Simulation summary

gaseous FeCl2(CO)3, name: tricarbonyldichloroiron by G0W0@ωB97X-D3(BJ)//ωB97X-D3(BJ) (remark: not checked against measurements; a ground state's spin is unsure) → binding energy of the occupied level numbered 7 from the HOMO, degenerate sets counted once 10.9 eV, binding energy of the occupied level numbered 8 from the HOMO, degenerate sets counted once 11.1 eV, binding energy of the occupied level numbered 9 from the HOMO, degenerate sets counted once 11.7 eV, binding energy of the occupied level numbered 10 from the HOMO, degenerate sets counted once 11.9 eV, binding energy of the occupied level numbered 11 from the HOMO, degenerate sets counted once 12.1 eV, binding energy of the occupied level numbered 12 from the HOMO, degenerate sets counted once 12.3 eV
gaseous Ru(OH)3, name: trihydroxoruthenium by G0W0@ωB97X-D3(BJ)//ωB97X-D3(BJ) (remark: not checked against measurements) → binding energy of the occupied level numbered 7 from the HOMO, degenerate sets counted once 13.5 eV, binding energy of the occupied level numbered 8 from the HOMO, degenerate sets counted once 13.8 eV, binding energy of the occupied level numbered 9 from the HOMO, degenerate sets counted once 16.8 eV, binding energy of the occupied level numbered 10 from the HOMO, degenerate sets counted once 30.5 eV
gaseous NiCl2(NHMe2), name: dichloro(dimethylamine)nickel by G0W0@ωB97X-D3(BJ)//ωB97X-D3(BJ) (remark: not checked against measurements) → binding energy of the occupied level numbered 7 from the HOMO, degenerate sets counted once 11.1 eV, binding energy of the occupied level numbered 8 from the HOMO, degenerate sets counted once 11.2 eV, binding energy of the occupied level numbered 9 from the HOMO, degenerate sets counted once 11.2 eV, binding energy of the occupied level numbered 10 from the HOMO, degenerate sets counted once 11.5 eV, binding energy of the occupied level numbered 11 from the HOMO, degenerate sets counted once 11.6 eV, binding energy of the occupied level numbered 12 from the HOMO, degenerate sets counted once 11.8 eV
gaseous BBr2I, name: dibromoiodoborane by G0W0@ωB97X-D3(BJ)//ωB97X-D3(BJ) → binding energy of the occupied level numbered 7 from the HOMO, degenerate sets counted once 16.6 eV
gaseous AlCl2(AsH3), name: (arsine)dichloroaluminium by G0W0@ωB97X-D3(BJ)//ωB97X-D3(BJ) (remark: not checked against measurements) → binding energy of the occupied level numbered 7 from the HOMO, degenerate sets counted once 12.7 eV, binding energy of the occupied level numbered 8 from the HOMO, degenerate sets counted once 14.5 eV, binding energy of the occupied level numbered 9 from the HOMO, degenerate sets counted once 14.7 eV, binding energy of the occupied level numbered 10 from the HOMO, degenerate sets counted once 14.8 eV, binding energy of the occupied level numbered 11 from the HOMO, degenerate sets counted once 22.3 eV, binding energy of the occupied level numbered 12 from the HOMO, degenerate sets counted once 24.3 eV
gaseous Mo(CO)3(PF3), name: tricarbonyl(trifluorophosphine)molybdenum by G0W0@ωB97X-D3(BJ)//ωB97X-D3(BJ) (remark: not checked against measurements) → binding energy of the occupied level numbered 7 from the HOMO, degenerate sets counted once 15.7 eV, binding energy of the occupied level numbered 8 from the HOMO, degenerate sets counted once 15.9 eV, binding energy of the occupied level numbered 9 from the HOMO, degenerate sets counted once 16.1 eV, binding energy of the occupied level numbered 10 from the HOMO, degenerate sets counted once 16.1 eV, binding energy of the occupied level numbered 11 from the HOMO, degenerate sets counted once 17.3 eV, binding energy of the occupied level numbered 12 from the HOMO, degenerate sets counted once 18.1 eV
gaseous BH2(OSiMe3), name: (trimethylsiloxy)borane by G0W0@ωB97X-D3(BJ)//ωB97X-D3(BJ) → binding energy of the occupied level numbered 7 from the HOMO, degenerate sets counted once 14.4 eV, binding energy of the occupied level numbered 8 from the HOMO, degenerate sets counted once 14.7 eV, binding energy of the occupied level numbered 9 from the HOMO, degenerate sets counted once 14.9 eV, binding energy of the occupied level numbered 10 from the HOMO, degenerate sets counted once 15.1 eV, binding energy of the occupied level numbered 11 from the HOMO, degenerate sets counted once 15.9 eV, binding energy of the occupied level numbered 12 from the HOMO, degenerate sets counted once 18.8 eV
gaseous PhSH, name: benzenethiol by G0W0@ωB97X-D3(BJ)//ωB97X-D3(BJ) → binding energy of the occupied level numbered 7 from the HOMO, degenerate sets counted once 13.2 eV, binding energy of the occupied level numbered 8 from the HOMO, degenerate sets counted once 14.6 eV, binding energy of the occupied level numbered 9 from the HOMO, degenerate sets counted once 15.6 eV, binding energy of the occupied level numbered 10 from the HOMO, degenerate sets counted once 15.9 eV, binding energy of the occupied level numbered 11 from the HOMO, degenerate sets counted once 17.3 eV, binding energy of the occupied level numbered 12 from the HOMO, degenerate sets counted once 19.4 eV
gaseous Se(NH2)(NHtBu), name: amido(tert-butylamido)selenium by G0W0@ωB97X-D3(BJ)//ωB97X-D3(BJ) → binding energy of the occupied level numbered 7 from the HOMO, degenerate sets counted once 13.3 eV, binding energy of the occupied level numbered 8 from the HOMO, degenerate sets counted once 13.7 eV, binding energy of the occupied level numbered 9 from the HOMO, degenerate sets counted once 14.1 eV, binding energy of the occupied level numbered 10 from the HOMO, degenerate sets counted once 14.7 eV, binding energy of the occupied level numbered 11 from the HOMO, degenerate sets counted once 15.5 eV, binding energy of the occupied level numbered 12 from the HOMO, degenerate sets counted once 16.2 eV
gaseous POCl2, name: dichlorooxophosphorus by G0W0@ωB97X-D3(BJ)//ωB97X-D3(BJ) (remark: not checked against measurements) → binding energy of the occupied level numbered 7 from the HOMO, degenerate sets counted once 13.5 eV, binding energy of the occupied level numbered 8 from the HOMO, degenerate sets counted once 13.8 eV, binding energy of the occupied level numbered 9 from the HOMO, degenerate sets counted once 14.6 eV, binding energy of the occupied level numbered 10 from the HOMO, degenerate sets counted once 15.1 eV, binding energy of the occupied level numbered 11 from the HOMO, degenerate sets counted once 15.2 eV, binding energy of the occupied level numbered 12 from the HOMO, degenerate sets counted once 15.6 eV
gaseous BMe2(acac), name: (acetylacetonato)dimethylborane by G0W0@ωB97X-D3(BJ)//ωB97X-D3(BJ) → binding energy of the occupied level numbered 7 from the HOMO, degenerate sets counted once 13.0 eV, binding energy of the occupied level numbered 8 from the HOMO, degenerate sets counted once 13.4 eV, binding energy of the occupied level numbered 9 from the HOMO, degenerate sets counted once 13.7 eV, binding energy of the occupied level numbered 10 from the HOMO, degenerate sets counted once 14.3 eV, binding energy of the occupied level numbered 11 from the HOMO, degenerate sets counted once 14.9 eV, binding energy of the occupied level numbered 12 from the HOMO, degenerate sets counted once 15.2 eV
gaseous SiMe(OMe), name: methoxo(methyl)silicon by G0W0@ωB97X-D3(BJ)//ωB97X-D3(BJ) → binding energy of the occupied level numbered 7 from the HOMO, degenerate sets counted once 15.9 eV, binding energy of the occupied level numbered 8 from the HOMO, degenerate sets counted once 17.3 eV
gaseous EtC≡CEt, name: 3-hexyne by G0W0@ωB97X-D3(BJ)//ωB97X-D3(BJ) → binding energy of the occupied level numbered 7 from the HOMO, degenerate sets counted once 16.5 eV
gaseous MoCl3(NEt2), name: trichloro(diethylamido)molybdenum by G0W0@ωB97X-D3(BJ)//ωB97X-D3(BJ) (remark: not checked against measurements) → binding energy of the occupied level numbered 7 from the HOMO, degenerate sets counted once 11.7 eV, binding energy of the occupied level numbered 8 from the HOMO, degenerate sets counted once 12.2 eV, binding energy of the occupied level numbered 9 from the HOMO, degenerate sets counted once 12.4 eV, binding energy of the occupied level numbered 10 from the HOMO, degenerate sets counted once 12.7 eV, binding energy of the occupied level numbered 11 from the HOMO, degenerate sets counted once 12.7 eV, binding energy of the occupied level numbered 12 from the HOMO, degenerate sets counted once 13.1 eV
gaseous Sc(OMe)3, name: trimethoxoscandium by G0W0@ωB97X-D3(BJ)//ωB97X-D3(BJ) (remark: not checked against measurements) → binding energy of the occupied level numbered 7 from the HOMO, degenerate sets counted once 15.1 eV, binding energy of the occupied level numbered 8 from the HOMO, degenerate sets counted once 21.5 eV, binding energy of the occupied level numbered 9 from the HOMO, degenerate sets counted once 29.6 eV, binding energy of the occupied level numbered 10 from the HOMO, degenerate sets counted once 38.5 eV
gaseous Cu(acac)(thf), name: (acetylacetonato)(tetrahydrofuran)copper by G0W0@ωB97X-D3(BJ)//ωB97X-D3(BJ) (remark: not checked against measurements) → binding energy of the occupied level numbered 7 from the HOMO, degenerate sets counted once 10.2 eV, binding energy of the occupied level numbered 8 from the HOMO, degenerate sets counted once 11.0 eV, binding energy of the occupied level numbered 9 from the HOMO, degenerate sets counted once 11.6 eV, binding energy of the occupied level numbered 10 from the HOMO, degenerate sets counted once 12.3 eV, binding energy of the occupied level numbered 11 from the HOMO, degenerate sets counted once 12.8 eV, binding energy of the occupied level numbered 12 from the HOMO, degenerate sets counted once 12.9 eV
gaseous Te(OH), name: hydroxotellurium by G0W0@ωB97X-D3(BJ)//ωB97X-D3(BJ) (remark: not checked against measurements) → binding energy of the occupied level numbered 7 from the HOMO, degenerate sets counted once 16.5 eV, binding energy of the occupied level numbered 8 from the HOMO, degenerate sets counted once 19.5 eV, binding energy of the occupied level numbered 9 from the HOMO, degenerate sets counted once 20.2 eV, binding energy of the occupied level numbered 10 from the HOMO, degenerate sets counted once 31.2 eV
gaseous Ru(dmae), name: (2-dimethylaminoethoxo)ruthenium by G0W0@ωB97X-D3(BJ)//ωB97X-D3(BJ) (remark: not checked against measurements; a ground state's spin is unsure) → binding energy of the occupied level numbered 7 from the HOMO, degenerate sets counted once 9.0 eV, binding energy of the occupied level numbered 8 from the HOMO, degenerate sets counted once 9.7 eV, binding energy of the occupied level numbered 9 from the HOMO, degenerate sets counted once 10.9 eV, binding energy of the occupied level numbered 10 from the HOMO, degenerate sets counted once 12.8 eV, binding energy of the occupied level numbered 11 from the HOMO, degenerate sets counted once 13.0 eV, binding energy of the occupied level numbered 12 from the HOMO, degenerate sets counted once 13.5 eV
gaseous PEt2, name: diethylphosphorus by G0W0@ωB97X-D3(BJ)//ωB97X-D3(BJ) (remark: not checked against measurements) → binding energy of the occupied level numbered 7 from the HOMO, degenerate sets counted once 13.1 eV, binding energy of the occupied level numbered 8 from the HOMO, degenerate sets counted once 13.6 eV, binding energy of the occupied level numbered 9 from the HOMO, degenerate sets counted once 14.1 eV, binding energy of the occupied level numbered 10 from the HOMO, degenerate sets counted once 15.2 eV, binding energy of the occupied level numbered 11 from the HOMO, degenerate sets counted once 15.7 eV, binding energy of the occupied level numbered 12 from the HOMO, degenerate sets counted once 17.1 eV
gaseous Se(NHMe)2, name: bis(methylamido)selenium by G0W0@ωB97X-D3(BJ)//ωB97X-D3(BJ) → binding energy of the occupied level numbered 7 from the HOMO, degenerate sets counted once 14.7 eV, binding energy of the occupied level numbered 8 from the HOMO, degenerate sets counted once 15.1 eV, binding energy of the occupied level numbered 9 from the HOMO, degenerate sets counted once 15.3 eV, binding energy of the occupied level numbered 10 from the HOMO, degenerate sets counted once 16.1 eV, binding energy of the occupied level numbered 11 from the HOMO, degenerate sets counted once 16.9 eV
gaseous CF3CHO, name: trifluoroacetaldehyde by G0W0@ωB97X-D3(BJ)//ωB97X-D3(BJ) → binding energy of the occupied level numbered 7 from the HOMO, degenerate sets counted once 17.6 eV, binding energy of the occupied level numbered 8 from the HOMO, degenerate sets counted once 19.7 eV
gaseous In(NH3), name: ammineindium by G0W0@ωB97X-D3(BJ)//ωB97X-D3(BJ) (remark: not checked against measurements) → binding energy of the occupied level numbered 7 from the HOMO, degenerate sets counted once 28.6 eV
gaseous CoCp(CO), name: carbonyl(cyclopentadienyl)cobalt by G0W0@ωB97X-D3(BJ)//ωB97X-D3(BJ) (remark: not checked against measurements) → binding energy of the occupied level numbered 7 from the HOMO, degenerate sets counted once 9.0 eV, binding energy of the occupied level numbered 8 from the HOMO, degenerate sets counted once 9.2 eV, binding energy of the occupied level numbered 9 from the HOMO, degenerate sets counted once 9.6 eV, binding energy of the occupied level numbered 10 from the HOMO, degenerate sets counted once 10.3 eV, binding energy of the occupied level numbered 11 from the HOMO, degenerate sets counted once 10.7 eV, binding energy of the occupied level numbered 12 from the HOMO, degenerate sets counted once 13.0 eV
gaseous AsH(OMe), name: hydrido(methoxo)arsenic by G0W0@ωB97X-D3(BJ)//ωB97X-D3(BJ) (remark: not checked against measurements) → binding energy of the occupied level numbered 7 from the HOMO, degenerate sets counted once 15.5 eV, binding energy of the occupied level numbered 8 from the HOMO, degenerate sets counted once 15.6 eV, binding energy of the occupied level numbered 9 from the HOMO, degenerate sets counted once 15.8 eV, binding energy of the occupied level numbered 10 from the HOMO, degenerate sets counted once 19.2 eV, binding energy of the occupied level numbered 11 from the HOMO, degenerate sets counted once 20.0 eV, binding energy of the occupied level numbered 12 from the HOMO, degenerate sets counted once 22.8 eV